{"compound": "LiAgCrO4", "space_group": "I-4", "system": "+3.6% uniaxial strain along [001]", "method": "HSE06", "volume [Å³/atom]": 15.0}
{"compound": "orthorhombic VMoB3", "space_group": "Cmcm", "method": "PBEsol", "volume [Å³/atom]": 8.7}